compound; space group; functional; result
V3O5F; P21; r2SCAN+U; net spin moment 0.4 μB/atom
MnPd4Zn; C2/m; DFT-r2SCAN; "V_zz(Mn) -0.57 ×10²¹ V/m²; EFG asymmetry (Mn) 0.18; absolute value of eQV_zz/h at the manganese nucleus 4.56 MHz; highest-frequency Mn NQR line 1.36 MHz; V_zz(Zn) -0.96 ×10²¹ V/m²; EFG asymmetry (Zn) 0.98"